Simulation summary

| crystal | theory | mean lattice thermal conductivity at 300 K [W/(m K)] | lattice thermal conductivity across the c axis at 300 K [W/(m K)] | lattice thermal conductivity along the c axis at 300 K [W/(m K)] | mean lattice thermal conductivity at 300 K with a single isotope of each element [W/(m K)] |
|---|---|---|---|---|---|
| 3R-copper indium oxide | PET-MAD-S 1.6 (machine-learned potential) | 18.87 | 15.50 | 25.59 | 19.25 |